First-principles data

monoclinic hafnia, nearest-neighbor W_Hf–Si_Hf pair, charge -2, spin 1, about C1 symmetry, nucleus: Hf with 7 O at 2.07 to 2.22 Å, 3.16 Å from the atom with the most spin | PBEsol on HSE06 geometries (remark: hardly checked against measurements for such a metal; may be spin-contaminated; the isotropic part lacks core polarization) | isotropic ¹⁷⁷Hf hyperfine coupling a: 13.5 MHz | axial ¹⁷⁷Hf hyperfine coupling b (A∥ = a + 2b): 0.17 MHz